Simulation summary

trigonal RbHgScF₆ (P312), +2.4% [112̄0] uniaxial strain, lateral dimensions fixed by hybrid DFT (HSE06) → computed Eg 5.4 eV
rhombohedral Ba₂OsBiO₆ (R3̄), +0.75% uniaxial deformation along [11̄00] by r2SCAN+D3(BJ) (remark: not the ground state) → computed Eg 1.0 eV
rhombohedral GaAlAsBi (R3m) by DFT (LDA) → computed Eg 0.0 eV
Mg2ZnPb3Se3Te3 (Cm), on the lattice of Mg2ZnCd3Se3Te3 by DFT (r2SCAN) → computed Eg 1.0 eV